Task: estimate the PBEsol result for Si2GeO6 (C222) (remark: doubtful: it includes the strain energy of another functional's geometry).
Answer: formation energy referenced to the P6222 phases of SiO₂ and GeO₂ 7.264 meV per atom